Calculated properties

formula  space group  case  theory  remark  result
ordered ScAl₀.₅In₀.₅O₃  P2₁/c  -  r2SCAN+D3(BJ)  -  volume 10.5 Å³ per atom
Sc6Bi3TeSe2  C2/m  -  r2SCAN  -  volume 24.5 Å³ per atom
ZrSSe  P2₁/m  -  PET-OMAD-S+D3(BJ) (machine-learned potential)  -  lowest optical phonon at the zone centre (negative if imaginary) 80.68 cm⁻¹
NaCd2GaO4  I-42m  -  HSE06  -  calculated band gap 2.48 eV
CaPdPtGa₂  I4̄m2  on the lattice of CaPdCuGa2  optB88-vdW  -  density of states within about 0.2 eV of the Fermi level 0.500 states/eV per atom
LaPdNiZn  R3m  -  vdW-DF  without LO-TO splitting  top optical phonon 205 cm⁻¹
Ti₆O  P3̄1m  -1% biaxial strain in the (11-20) plane  PBEsol  -  density of states within about 0.2 eV of the Fermi level 0.744 states/eV per atom; energy relative to the unstrained cell 2.236 meV/atom; mean in-plane stress, positive in tension -2.502 GPa
H₃SI  R3m  -  AFQMC  -  cohesive energy 2.432 eV/atom
Na2ZrCl6  R-3  -  rVV10  doubtful  mean electron mass 3.32 electron masses
SrAg2Se2  P-3m1  -  MACE-MPA-0 (machine-learned potential)  -  shear modulus (Hill average) 16.52 GPa; Young's modulus (Hill average) 44.34 GPa; elastic constant C11 74.00 GPa; elastic constant C12 36.05 GPa; elastic constant C13 31.24 GPa; elastic constant C33 76.22 GPa
AgCuGa₂O₄  P6̄m2  -  r2SCAN  -  lowest optical phonon at the zone centre (negative if imaginary) 44.06 cm⁻¹
TiPt₆Pd  P4/mmm  at 15 GPa  HISS  -  volume 14.1 Å³ per atom